{"formula": "ScHfZr2P4", "sg": "P2/m", "xc": "r²SCAN", "phosphorus 3p band centre (filled states only, Fermi level at zero) [eV]": -4.03}
{"formula": "FrPbSb", "sg": "C2/m, monoclinic", "xc": "r2SCAN+rVV10", "antimony 5p band centre (filled states only, Fermi level at zero) [eV]": -1.95}
{"formula": "Co2Nb4PdSe12", "sg": "C2/m, monoclinic", "xc": "r2SCAN+rVV10", "selenium 4p band centre (filled states only, Fermi level at zero) [eV]": -3.20}
{"formula": "CCo12Ge4U6", "sg": "Im-3m, cubic", "xc": "r²SCAN", "germanium 4s band centre (filled states only, Fermi level at zero) [eV]": -9.40, "4p-projected electron count per Ge site in the occupied bands": 2.9, "germanium 4p band centre (filled states only, Fermi level at zero) [eV]": -3.52, "2p-projected electron count per C site in the occupied bands": 2.8, "carbon 2p band centre (filled states only, Fermi level at zero) [eV]": -3.04}
{"formula": "La6P2SiTe3", "sg": "C2/m, monoclinic", "xc": "r2SCAN+rVV10", "phosphorus 3p band centre (filled states only, Fermi level at zero) [eV]": -2.55, "5s-projected electron count per Te site in the occupied bands": 1.6, "tellurium 5s band centre (filled states only, Fermi level at zero) [eV]": -11.73, "5p-projected electron count per Te site in the occupied bands": 4.4, "tellurium 5p band centre (filled states only, Fermi level at zero) [eV]": -3.45}
{"formula": "S2Se4TaW2", "sg": "R3m, rhombohedral", "xc": "r2SCAN+rVV10", "sulfur 3p band centre (filled states only, Fermi level at zero) [eV]": -3.37}
{"formula": "AgCl4KTl", "sg": "Cmcm, orthorhombic", "xc": "r2SCAN+rVV10", "silver 4d band centre (filled states only, Fermi level at zero) [eV]": -3.61, "3p-projected electron count per Cl site in the occupied bands": 5.5, "chlorine 3p band centre (filled states only, Fermi level at zero) [eV]": -2.33}
{"formula": "CNbPTi", "sg": "P-6m2, hexagonal", "xc": "r²SCAN", "phosphorus 3p band centre (filled states only, Fermi level at zero) [eV]": -3.75}
{"formula": "FeNi3P4Y2", "sg": "P-4m2, tetragonal", "xc": "r²SCAN", "phosphorus 3p band centre (filled states only, Fermi level at zero) [eV]": -4.91}
{"formula": "CeNi2P2", "sg": "I4/mmm, tetragonal", "xc": "r²SCAN", "phosphorus 3p band centre (filled states only, Fermi level at zero) [eV]": -4.78}
{"formula": "MnNa4Np3Se8", "sg": "R-3m, rhombohedral", "xc": "r2SCAN+rVV10", "selenium 4p band centre (filled states only, Fermi level at zero) [eV]": -2.69}
{"formula": "BrPa2Se4", "sg": "Ima2, orthorhombic", "xc": "r2SCAN+rVV10", "bromine 4p band centre (filled states only, Fermi level at zero) [eV]": -3.98}
{"formula": "Br7Ga2Hg2", "sg": "Cm, monoclinic", "xc": "r2SCAN+rVV10", "bromine 4p band centre (filled states only, Fermi level at zero) [eV]": -3.29}
{"formula": "LaAuSnS", "sg": "R-3m", "xc": "r2SCAN+rVV10", "tin 5s band centre (filled states only, Fermi level at zero) [eV]": -7.06, "5p-projected electron count per Sn site in the occupied bands": 2.7, "tin 5p band centre (filled states only, Fermi level at zero) [eV]": -2.83, "3p-projected electron count per S site in the occupied bands": 4.5, "sulfur 3p band centre (filled states only, Fermi level at zero) [eV]": -3.13}
{"formula": "Fe12P7U2", "sg": "P-6, hexagonal", "xc": "r²SCAN", "phosphorus 3p band centre (filled states only, Fermi level at zero) [eV]": -5.35}
{"formula": "BaGeP", "sg": "Pmma, orthorhombic", "xc": "r2SCAN+rVV10", "phosphorus 3p band centre (filled states only, Fermi level at zero) [eV]": -2.01}